DFT results

TiN(100) (clean surface), reaction [C2H6N]* + Ru(EtCp)2 → EtCp* + [C2H6N]Ru(EtCp) (Ru(EtCp)2 = bis(ethylcyclopentadienyl)ruthenium) at a full inhibitor layer of bis(dimethylamino)dimethylsilane (bound by SiMe2(NMe2)2 → SiC4H12N* + C2H6N*; 1.1 per nm²), 1.78 nm² cell by optB88-vdW//r2SCAN+rVV10 (remark: not checked against measurements; from a constrained structure, not a true saddle) -> transition-state energy (relative to the separated reactants) 3.22 eV, activation barrier (from the adsorbed state) 4.13 eV
bare monoclinic-phase HfO$_{2}$ (001) substrate, surface O atom (bonded to 4 Hf; 2.0 Å below the surface's top heavy atom; one of 4 alike) by PBEsol ΔSCF on r2SCAN+rVV10 geometries (remark: its lab check passed, but had no case like this; the surface is metastable, as it has a lower form) -> core-level O 1s binding energy (from the vacuum level, calibrated to one measured line) 536.48 eV, core-level O 1s binding-energy shift (relative to the substrate's own line) 0.29 eV